{"formula": "polar orthorhombic HfO₂", "sg": "Pca2₁, no. 29", "case": "complex formed by carbon at the oxygen position and zirconium at the hafnium position (C_O–Zr_Hf), charge +1, spin 1/2, on the O site with 4 Hf at a mean 2.18 Å, about C1 symmetry, nucleus: Hf with 6 O at 2.02 to 2.35 Å and 1 C at 2.52 Å, 2.52 Å from the atom with the most spin", "xc": "HSE06", "remark": "the electron may be partly the host's own; the isotropic part lacks core polarization", "isotropic hyperfine coupling constant of ¹⁷⁷Hf [MHz]": 28.4, "¹⁷⁷Hf anisotropic hyperfine parameter b (A∥ = a + 2b) [MHz]": 6.90}